Computed values

formula; case; functional; principal ¹³C hyperfine coupling constant of smallest magnitude [MHz]; middle principal component of the carbon-13 HFC tensor (ordered by magnitude) [MHz]; ¹³C hyperfine tensor eigenvalue with the largest absolute value [MHz]; core contribution to A_iso(¹³C) [MHz]
4H-SiC; B-for-Si substitution neighboring a B-for-C substitution (B_Si–B_C), 4H polytype, charge -1, spin 1/2, on the hexagonal site of Si and the quasi-cubic site of C, about Cs symmetry, nucleus: C with 1 B at 1.70 Å and 3 Si at 1.90 to 1.91 Å, 2.92 Å from the atom with the most spin, mean of 2 alike; hybrid DFT (HSE06); 8.01; 8.70; 24.6; -5.24